bare (100) face of MgO, C atom (bonded to 3 H and C; one of 8 alike) of intact adsorbed Ti(OiPr)4, coverage = 0.57/nm2 | r2SCAN ΔSCF on r2SCAN+rVV10 geometries (remark: not checked against measurements) | core-level C 1s binding-energy shift (relative to C bonded to 3 H and C in gaseous Ti(OiPr)4): -0.72 eV | initial-state part of the C 1s shift (relative to C bonded to 3 H and C in gaseous Ti(OiPr)4): 0.05 eV | final-state (screening) part of the C 1s shift (relative to C bonded to 3 H and C in gaseous Ti(OiPr)4): -0.77 eV
wurtzite GaN (space group P6₃mc, No. 186), Mn(Ga)-P(N), charge +1, Cs but nearly C3v symmetry, local vibrational mode: the 2nd highest of 3, in a phonon gap | DFT (r2SCAN) (remark: its lab check passed, but had no case like this) | harmonic wavenumber: 436 cm^-1
a-In-Zn-O (cation ratio In:Zn = 1:3), metal with a share of the trapped electrons at an O vacancy holding one H (charge -1; with two electrons trapped on metals) | DFT (r2SCAN) (remark: such values missed their lab check; a learned potential made the glass; most sites may ionize in a larger cell; some sites aren't minima in HSE06; some sites include a lasting rearrangement of the glass; most sites are probably less stable than at charge +1) | average absolute quadrupolar coupling constant C_Q of Zn-67, 14 sites bonded to 3 O: 21.4 MHz
diffusion of the pair of substitutional Cl and a vacancy on Si sites along the coincidence interface of tetragonal WSi2(110) with Ti-terminated TiN(111), surface cell ratio 4:9, misorientation 0.2°, ε1 = 1.2% and ε2 = 0.4% in TiN | DFT (r2SCAN) (remark: this method missed its lab check; an idealized interface) | migration energy barrier in the [1̄11] direction: 4.14 eV | activation energy for in-plane migration normal to [1̄11]: 4.14 eV | lowest-direction migration energy relative to bulk: 2.58 eV | migration barrier in the easiest direction minus the bulk's, plus the segregation energy: 0.11 eV
RhCl₂* → RhCl* + Cl* on Rh(100) | harmonic transition-state theory on r2SCAN+rVV10//rev-vdW-DF2 (remark: the same calculation in rev-vdW-DF2 missed its lab check on barriers) | log10 of the rate constant of the forward reaction in s⁻¹ at 200 °C: 10.5 | log10 of the rate constant of the forward reaction in s⁻¹ at 300 °C: 10.9 | log10 of the rate constant of the forward reaction in s⁻¹ at 400 °C: 11.3 | log10 of the site-normalized backward rate constant in s⁻¹ at unit coverages, 300 °C: 9.1
Sc-substituted NbSi₂(101̄2) (Si-terminated, one Si → Sc, site depth 4.1 Å) | rev-vdW-DF2 (remark: this method missed its lab check on pure metals) | Sc_Si defect formation energy with chemical potentials from solid Sc and solid Si: 1.21 eV
the aqueous cleavage of the Ge-Si bond of GeH3-SiH3 (a cluster model of SiGe) by acid hydrolysis with H3O⁺, 3 further explicit waters, etchant at 1 mol/L, direct path with no adduct | ωB97M-V/C-PCM//B3LYP-D4 (remark: this method missed its lab check; ωB97M-V's barriers for Ge and SiGe are far above those from measured etch rates) | ΔG‡ at 25 °C (maximum rise in G from the reactants or any prior minimum): 208.0 kJ mol⁻¹ | lg(k/s⁻¹) per bond from Eyring theory at 25 °C and c(etchant) = 1 mol/L: -23.7
GaP:Cd (F-43m, N_Cd = 7.7×10²⁰ cm⁻³, 3.12% of Ga sites), neutral dopants in a periodic supercell, undoped r2SCAN lattice parameters, without SOC | DFT (r2SCAN) (remark: not checked against measurements) | number of delocalised holes introduced per dopant: 1
ScF₃(s) (space group Pm-3m), etch reaction ScF3(s) + 3 Hdmae(g) → Sc(dmae)3(g) + 3 HF(g) (dmae = 2-dimethylaminoethoxide) | HSE06-D3(BJ)//r2SCAN+rVV10 (remark: only r2SCAN+rVV10 has a lab check's verdict) | overall reaction energy per atom removed: 3.64 eV
gas-phase dissociative ionization e⁻ + SiMe3(StBu) → SiMe3 + StBu⁺ (rearranged) + 2 e⁻ | CCSD(T)//ωB97X-D3(BJ) (remark: not checked against measurements) | thermochemical threshold Eth(0 K): 10.33 eV
rutile TiO2 with 1 Y for Ti and 1 P for Ti in 16 formula units, lowest arrangement found, stress-free, space group P1, the ideal rutile cell's axes a ≤ b | DFT (PBEsol) (remark: not checked against measurements; the rutile cell can't hold a distortion that may lower it; undoped rutile TiO2 comes out much too soft; includes local shifts around the defects) | average polar displacement of Ti along a: 0.014 Å | average b-axis polar displacement of titanium atoms: 0.032 Å | mean polar displacement Δ_Ti along c: 0.058 Å
bare (110) face of RuAl, surface Al atom (bonded to 6 Ru and 3 Al, and to 2 C of the adsorbate; 0.2 Å below the adsorbate-free surface's top heavy atom) beside intact adsorbed RuCp2, coverage = 1.00/nm2 | r2SCAN ΔSCF on r2SCAN+rVV10 geometries (remark: its lab check passed, but had no case like this; partly dissociated, with a bond stretched by over 18%; its calibration, in a metal, may not carry over; at best metastable, as a reacted form is lower) | EB(Al 2p3/2) (EF = 0, calibrated to one experimental line): 72.01 eV
pristine Al(111), ordered monolayer of the phosphonic acid C8H19O3P (R-PO(OH)2 → RPO3H* + ½ H2, R = octyl), coverage 4.84 molecules nm⁻², 1 per surface cell | BEEF-vdW on rev-vdW-DF2 geometries (remark: not checked against measurements; a thicker slab binds a little more weakly) | SAM formation energy per molecule vs the unfunctionalized surface and gas-phase precursor (negative if exothermic): -2.50 eV
β-SiC, Cu(Si) center, 3C polytype, charge -2, spin 1/2, about C1 symmetry, nucleus: Cu with 4 C at 2.01 to 2.04 Å, part of the defect and with the most spin | PBEsol on HSE06 geometries (remark: transition-metal guests' couplings missed their lab check; much of the isotropic part may be the PAW potential's error; the orbital term is left out, and may be large) | isotropic hyperfine coupling constant a_iso for ⁶³Cu: -73.5 MHz
wurtzite AlN (space group P63mc), Ge on Al's site next to a vacancy of N, charge -1, spin 1/2, about Cs symmetry, nucleus: Al with 3 N at 1.94 to 1.98 Å, with the most spin | r2SCAN on HSE06 geometries (remark: this charge is never the stable one; the isotropic part lacks core polarization) | ²⁷Al isotropic hyperfine coupling constant: 79.8 MHz | b(²⁷Al) = (A∥ − A_iso)/2: 8.25 MHz
interstitial Ca in amorphous Al₃O₃N, EF = E_CBM − Eg/2 | DD-PBE0 on r2SCAN geometries (remark: not checked against measurements; a learned potential made the glass) | charge state with the lowest formation energy: 2 e
a single Nb adatom on Mo(211) | transition-state theory on r2SCAN+rVV10 (remark: this method missed its lab check on barriers; the program warned about an electronic state; the slab's magnetism may be an artefact) | rate constant k_hop(25 °C) per path, second easiest direction: 2.8e-30 s⁻¹ | rate constant k_hop(100 °C) per path, second easiest direction: 7.9e-22 s⁻¹ | rate constant k_hop(250 °C) per path, second easiest direction: 3.3e-12 s⁻¹ | rate constant k_hop(400 °C) per path, second easiest direction: 7.2e-07 s⁻¹
a-Ga-Zn-O (cation ratio Ga:Zn = 1:5), Zn atom (bonded to 4 O; 2.69 Å from the defect) at interstitial H (charge -1; as a hydroxyl; nearest metals Zn at 2.4 Å, Zn at 2.6 Å, Zn at 2.7 Å, Zn at 2.7 Å and Zn at 2.7 Å) | HSE06 on r2SCAN geometries (remark: such values missed their lab check; a learned potential made the glass; metals trap two of the electrons, and in HSE06 such forms are almost never as stable as charge +1; includes a lasting rearrangement of the glass; the sign means little, as η is near 1) | zinc-67 quadrupolar coupling C_Q: 30.8 MHz
hexagonal La2O3 (space group P-3m1), Sr on La's site next to interstitial H, in its lowest form at each charge | DD-r2SCAN (remark: not checked against measurements) | lowest eigenvalue of the elastic dipole tensor in charge state 0 (positive for lattice expansion): 1.3 eV | P2 (q = 0), elastic dipole tensor eigenvalue with P1 ≤ P2 ≤ P3 (positive for expansion): 4.9 eV | largest principal value of the elastic dipole tensor in charge state 0 (positive for lattice expansion): 9.0 eV
InGaZnO₄ (amorphous, low density, 5.24 g/cm³), H atom (of a hydroxyl; nearest O at 0.968 and 2.22 Å; its O has Ga at 1.94 Å (which has 5 O), In at 2.31 Å (6 O)) at interstitial H (charge +1; as a hydroxyl; nearest metals Ga at 2.4 Å, Ga at 2.6 Å, In at 2.8 Å, In at 3.1 Å and Zn at 3.3 Å) | HSE06 on r2SCAN geometries (remark: such values missed their lab check, which had only other elements; a learned potential made the glass; includes a lasting rearrangement of the glass) | ²H quadrupole coupling constant C_Q: 0.296 MHz | ηQ: 0.06
substitutional Sc at the Si site 0.6 Å below the Co/Si-terminated CoSi(100) surface | rev-vdW-DF2 | Sc height above the topmost atoms of the clean surface: -0.23 Å | off-site displacement of Sc: 0.42 Å | shortest Sc–Co distance: 2.37 Å | shortest Sc–Si distance: 2.72 Å | QTAIM charge of Sc: 1.32 e | max. host atom displacement: 0.23 Å
O-vacancy defect close to the Al₂O₃-on-In₀.₅Ga₀.₅As(001) interface (In₀.₅Ga₀.₅As termination: As), 3.6 Å into the amorphous Al2O3 from interface 2, the lower As-terminated (001) face of In0.5Ga0.5As against Al2O3, at a site bonded to 3 Al | TASK (remark: one site in one model; includes a wider rearrangement of the stack; not converged with the cell's size; a lower structure may be missing; the same calculation in HSE06 missed its lab check) | effective electron correlation energy, U_eff, of the defect in charge state +1: -1.43 eV
vacuum-separated Hf₀.₅Zr₀.₅O₂ (101) slab containing 12 cation planes and constructed from the non-centrosymmetric orthorhombic structure (space group Pca2_1), 1 O²⁻ per 74 Å² in excess on the positive surface with an equal deficit on the negative surface, 1×2 cell, Hf and Zr occupying alternate planes, polar along c | one-shot HSE06 on r2SCAN+rVV10 orbitals and geometries (remark: not checked against measurements; the k-mesh can miss a band edge) | Eea relative to the bulk conduction-band edge (positively polarised face): 1.93 eV
bare wurtzite ZnO(10-10), C atom (in C2H6N; bonded to 3 H and N; one of 2 alike) of the adsorbed product of the step ZrCp(NMe2)3 → Zr(C5H5)(NMe2)2* + NMe2*, coverage 0.75 per nm² | r2SCAN ΔSCF on r2SCAN+rVV10 geometries (remark: not checked against measurements; the product may have lower forms) | ΔBE(C 1s) relative to C bound to 3 H and N in CpZr(NMe2)3 vapor: -0.70 eV | initial-state part of the C 1s shift (relative to C bonded to 3 H and N in gaseous ZrCp(NMe2)3): 0.38 eV | final-state C 1s core-level shift contribution relative to the C bonded to 3 H and N in free ZrCp(NMe2)3 molecules: -1.08 eV
tetragonal (P42/nmc) HfO2 with Al on 12.5% of the cation sites and compensating vacancies on 3.12% of the O sites, clamped to the polar phase's (001) plane at +2% biaxial strain, in its own lowest orientation, one quasi-random Hf28Al4O62 cell | HSE06 on r2SCAN+rVV10 geometries (remark: not checked against measurements; a more distorted form of the stress-free polar phase is lower; the tetragonal cell is distorted, and is tetragonal only on average) | highest occupied electronic level measured from that of the polar Pca2_1 film, with energies lined up at the anions: -0.09 eV | conduction-band offset relative to the polar Pca21 film (anion-aligned): 0.28 eV
diamond cubic Si (space group Fd-3m), Se on Si's site next to Se on Si's site, charge +1, spin 1/2, about D3d symmetry, nucleus: Si with 4 Si at 2.35 to 2.37 Å, 3.74 Å from the atom with the most spin, mean of 12 alike | r2SCAN on HSE06 geometries (remark: probably depends on the cell's size; sensitive to the k-mesh; the isotropic part lacks core polarization) | ²⁹Si Fermi contact term: -11.8 MHz | ²⁹Si dipolar hyperfine coupling T (A∥ = a_iso + 2T): -0.55 MHz
vacancy-compensated Hf-doped Zn₀.₆₇Mg₀.₃₃O in the layered hexagonal phase, kept flat, with 4.17% Hf and 4.17% vacancies per cation site, cell and ions relaxed to zero stress, single Zn₂₈Mg₁₆Hf₂O₄₈ SQS cell | HSE06 on r2SCAN+rVV10 geometries (remark: not checked against measurements) | highest occupied level relative to that of the wurtzite phase, aligned at the anions: 0.08 eV | conduction band edge position relative to the wurtzite conduction band edge, aligned at the anions: 0.07 eV
reaction Ni(acac)2* → Ni(acac)* + acac* on Ni/Si-terminated NiSi(111) precovered with 3.9 CH3 per nm², 1.54 nm² cell, acac: acetylacetonate | harmonic transition-state theory on RPBE//rev-vdW-DF2 (remark: the path may rise further; a lower path may have been missed; only an estimate, as no saddle converged; may be too fast, as any rise to the separated fragments isn't counted; DFT didn't follow the whole path; the reactant is unbound in this method, so this means little) | log10 of the rate constant of the forward reaction in s⁻¹ at 200 °C: 9.7 | log10 of the rate constant of the forward reaction in s⁻¹ at 300 °C: 10.4 | log10 of the rate constant of the forward reaction in s⁻¹ at 400 °C: 10.8
the reaction Cu(dmap)2* → Cu(dmap)* + dmap* on Al-terminated θ-CuAl2(001), dmap: 1-dimethylamino-2-propoxide | harmonic transition-state theory on optB88-vdW//rev-vdW-DF2 (remark: the same calculation in rev-vdW-DF2 missed its lab check on barriers) | log10 of the site-normalized backward rate constant in s⁻¹ at unit coverages, 300 °C: 3.0 | log10 of the reaction probability per incident gas molecule at 300 °C: 0.0
Mg/Hf co-substituted wurtzite-type AlN with cation fractions x_Mg = 25% and x_Hf = 25% and the dopants successively filling adjacent cation planes normal to [0001], Al₂₄Mg₁₂Hf₁₂N₄₈ supercell, cell relaxed to zero stress, no domain walls | r2SCAN+rVV10 (remark: this method missed its lab check) | piezoelectric modulus d33: 10.6 pm/V | piezoelectric modulus d31: -4.5 pm/V | piezoelectric modulus d15: -6.1 pm/V | d33,f piezo coefficient of a clamped thin film (c-axis direction): 6.20 pm/V
alpha-cristobalite SiO₂ (101) surface carrying 4.9 × 10¹⁴ single silanols/cm², band of the O-H stretch of hydrogen-bonded OH bonded to Si (one mode per cell) at the reacting site before the step O-HfCl3* + H2Se → O-HfCl2(SeH)* + HCl (earlier: HfCl4 binds at O-H and loses Cl as HCl), 1.6 nm² supercell | r2SCAN+rVV10 | mean bond length ⟨r⟩ of the stretching bonds: 0.969 Å | Cartesian interatomic force constant along the bond: 45.3 eV/Å² | hydrogen-bonding distance r(H···Cl): 2.26 Å
metal-ferroelectric-metal stack of (001)-oriented Pca2_1 Hf₀.₅Zr₀.₅O₂ and Si-terminated CoSi₂(001) at zero bias, 8 cation planes thick, ordered alloy, fluorite-type CoSi2 strained to fit the film, abrupt single-domain model, polarization counted from cubic fluorite, with 1/2 O added and 1/2 H added for each outermost cation at its top interface, polarized toward the top interface | r2SCAN+rVV10 (remark: not checked against measurements; the electrode is strained by up to 5.1%; an electrode reconstructed; includes any change in the interface's reconstruction) | ΔEOH relative to the stoichiometric interface, O₂ and H₂ references at 0 K, uncorrected: -4.09 eV per OH added